First-principles data

Calculations on Ti3SO5 (P31m) with GFN1-xTB (tight binding) (remark: without LO-TO splitting) yield a highest zone-center phonon frequency of 525 cm-1. With hybrid DFT (HSE06), we obtain for SnHgS2 (P3m1) (remark: without LO-TO splitting) a highest zone-center phonon frequency of 359 cm-1. With PET-OMAD-S (machine-learned potential), we obtain for CaNbNO2 (P4mm) (remark: without LO-TO splitting) a highest zone-center phonon frequency of 836 cm-1. With DFT (r2SCAN), we obtain for Cu2AlSi2 (P-3m1) (remark: without LO-TO splitting) a highest zone-center phonon frequency of 311 cm-1. Calculations on BaCdOSe (P63mc) (biaxially strained by -0.75% in the (0001) plane) with DFT (LDA) (remark: without LO-TO splitting) yield a highest zone-center phonon frequency of 522 cm-1. With DFT-PBEsol, we obtain for GaAl2N3 (Imm2) (remark: without LO-TO splitting) a highest zone-center phonon frequency of 715 cm-1. Calculations on SrLa2Hg3 (P4/mmm) ([100]–[001] shear strain: +3%) with DFT-PBEsol (remark: without LO-TO splitting) yield a highest zone-center phonon frequency of 108 cm-1. With DFT (r2SCAN), we obtain for Ga7NP6 (I-4m2) (remark: without LO-TO splitting) a highest zone-center phonon frequency of 470 cm-1.